Simulation summary

* YNiIn2 in Cmcm, #63: DFT (r2SCAN) mean Bader charge (Y) 1.61 e, mean Bader charge (Ni) -0.90 e, mean Bader charge (In) -0.36 e
* TaAl14 in P4_2/mnm, #136: DFT (r2SCAN) mean Bader charge (Ta) -1.39 e, mean Bader charge (Al) 0.10 e
* V2PtN in Cmcm, #63: DFT (r2SCAN) mean Bader charge (V) 1.36 e, mean Bader charge (Pt) -1.02 e, mean Bader charge (N) -1.71 e
* Y3Co2Ga4 in C2/m, #12: DFT (r2SCAN) mean Bader charge (Y) 1.64 e, mean Bader charge (Co) -0.65 e, mean Bader charge (Ga) -0.90 e
* Sb3O2F5 in P2/c, #13: r²SCAN+rVV10 mean Bader charge (Sb) 2.14 e, mean Bader charge (O) -1.28 e, mean Bader charge (F) -0.77 e
* TmCo12B6 in R-3m, #166: DFT (r2SCAN) mean Bader charge (Tm) 1.80 e, mean Bader charge (Co) 0.04 e, mean Bader charge (B) -0.37 e
* Fr3Mn2Cl8 in C2/m, #12: r²SCAN+U+rVV10 mean Bader charge (Fr) 0.89 e, mean Bader charge (Mn) 1.47 e, mean Bader charge (Cl) -0.70 e
* Ba2Pd6SbAs in R-3m: DFT (r2SCAN) mean Bader charge (Ba) 1.36 e, mean Bader charge (Pd) -0.45 e, mean Bader charge (Sb) 0.11 e, mean Bader charge (As) -0.13 e
* Sc2MoGe2 in P4/mbm: DFT (r2SCAN) mean Bader charge (Sc) 1.53 e, mean Bader charge (Mo) -0.30 e, mean Bader charge (Ge) -1.38 e
* Mg5Ag2Ga12 in C2/m, #12: DFT (r2SCAN) mean Bader charge (Mg) 1.54 e, mean Bader charge (Ag) -0.56 e, mean Bader charge (Ga) -0.55 e
* VNiPd2 in I4/mmm, #139: DFT (r2SCAN) mean Bader charge (V) 1.24 e, mean Bader charge (Ni) -0.11 e, mean Bader charge (Pd) -0.57 e
* Y3CoAl3Ge2 in P-62m, #189: DFT (r2SCAN) mean Bader charge (Y) 1.57 e, mean Bader charge (Co) -2.50 e, mean Bader charge (Al) 0.75 e, mean Bader charge (Ge) -2.23 e
* C18H8N4Se2Te2 in P-1: r²SCAN+rVV10 mean Bader charge (C) 0.09 e, mean Bader charge (H) 0.12 e, mean Bader charge (N) -1.31 e, mean Bader charge (Te) 0.88 e, mean Bader charge (Se) 0.44 e
* UOCl4 in I4/m: r²SCAN+rVV10 mean Bader charge (U) 2.75 e, mean Bader charge (O) -1.00 e, mean Bader charge (Cl) -0.44 e
* RaHBr in P4/nmm: r²SCAN+rVV10 mean Bader charge (Ra) 1.53 e, mean Bader charge (H) -0.72 e, mean Bader charge (Br) -0.81 e
* SrCo3Pd4O12 in Im-3, #204: r²SCAN+U mean Bader charge (Sr) 1.64 e, mean Bader charge (Co) 1.50 e, mean Bader charge (Pd) 1.39 e, mean Bader charge (O) -0.98 e
* La3CoGa5 in P-62m, #189: DFT (r2SCAN) mean Bader charge (La) 1.29 e, mean Bader charge (Co) -0.65 e, mean Bader charge (Ga) -0.65 e
* BaAsSe2 in C2, #5: r²SCAN+rVV10 mean Bader charge (Ba) 1.48 e, mean Bader charge (As) 0.22 e, mean Bader charge (Se) -0.85 e
* Sr6PdAu2 in Pnnm, #58: DFT (r2SCAN) mean Bader charge (Sr) 1.08 e, mean Bader charge (Pd) -2.23 e, mean Bader charge (Au) -2.14 e
* LaScNi2Si4 in Amm2, #38: DFT (r2SCAN) mean Bader charge (La) 1.43 e, mean Bader charge (Sc) 1.62 e, mean Bader charge (Ni) -0.95 e, mean Bader charge (Si) -0.28 e
* TaMo4Se10 in P1, #1: r²SCAN+rVV10 mean Bader charge (Ta) 1.65 e, mean Bader charge (Mo) 1.06 e, mean Bader charge (Se) -0.59 e
* Ag2Sn2Bi in P4/mbm, #127: DFT (r2SCAN) mean Bader charge (Ag) -0.23 e, mean Bader charge (Sn) 0.22 e, mean Bader charge (Bi) 0.02 e
* ScOF in Fddd, #70: DFT (r2SCAN) mean Bader charge (Sc) 2.17 e, mean Bader charge (O) -1.36 e, mean Bader charge (F) -0.80 e
* Mg2PaPuO8 in Cmmm, #65: DFT (r2SCAN) mean Bader charge (Mg) 1.78 e, mean Bader charge (Pa) 2.97 e, mean Bader charge (Pu) 2.78 e, mean Bader charge (O) -1.16 e
* Ca3PuS4 in P4/mmm, #123: DFT (r2SCAN) mean Bader charge (Ca) 1.50 e, mean Bader charge (Pu) 1.52 e, mean Bader charge (S) -1.51 e
* LaFeSi in Pnma, #62: DFT (r2SCAN) mean Bader charge (La) 1.20 e, mean Bader charge (Fe) -0.14 e, mean Bader charge (Si) -1.06 e
* Ag2Au3Sn2 in C2/m, #12: DFT (r2SCAN) mean Bader charge (Ag) 0.10 e, mean Bader charge (Au) -0.46 e, mean Bader charge (Sn) 0.59 e
* Y2IrAu3Ga4 in P-4m2, #115: DFT (r2SCAN) mean Bader charge (Y) 1.81 e, mean Bader charge (Ir) -1.04 e, mean Bader charge (Au) -1.29 e, mean Bader charge (Ga) 0.32 e
* Cd4Al6O12S in I-43m: DFT (r2SCAN) mean Bader charge (Cd) 1.24 e, mean Bader charge (Al) 2.57 e, mean Bader charge (O) -1.62 e, mean Bader charge (S) -0.91 e
* C16H15FN2Pd in C2/c, #15: r²SCAN+rVV10 mean Bader charge (N) -1.27 e, mean Bader charge (H) 0.09 e, mean Bader charge (Pd) 0.70 e, mean Bader charge (C) 0.08 e, mean Bader charge (F) -0.77 e
* Tl3Er2TmS6 in C2/m, #12: r²SCAN+rVV10 mean Bader charge (Tl) 0.62 e, mean Bader charge (Er) 1.96 e, mean Bader charge (Tm) 1.97 e, mean Bader charge (S) -1.29 e
* InCrTe2 in R-3m, #166: r²SCAN+rVV10 mean Bader charge (In) 0.62 e, mean Bader charge (Cr) 0.96 e, mean Bader charge (Te) -0.79 e